compound & space group & method & result \\
\hline
BaGa$_3$SbO$_5$ & P$\bar{1}$ & r2SCAN & crystal density 5.77 g/cm^3; energy above the lowest-energy combination of other phases 85 meV/atom; crystal binding energy relative to isolated atoms 4.73 eV per atom; electronic DOS g(E$_F$) 0.03 per eV per atom \\
CoZn$_2$In & P2$_1$/c & r2SCAN & maximum local magnetic moment 1.18 μB; volume magnetization μ$_{0M}$ 0.17 T; magnitude of the spin polarization at the Fermi level 100 %; E(lowest non-FM order) − E(FM) 36 meV per magnetic atom \\